DFT results

Formula; System; Theory; Remark; log10 of the reaction probability per surface collision at 400 °C
clean Mo(110); "reaction [C4H11O3Si]H* + MoCl5 → [C4H11O3Si]MoCl4* + HCl at a full inhibitor layer of butyltrihydroxysilane (bound by Si(nBu)(OH)3 → SiC4H11O3* + ½ H2; 5.2 per nm²), 1.54 nm² cell, gas at 10 Pa"; transition-state theory on r2SCAN+rVV10; "not checked against measurements; an unconfirmed saddle; each molecule is taken to wait as the bound ion; the reference layer relaxed to a lower form; with estimated vibrations"; -4.0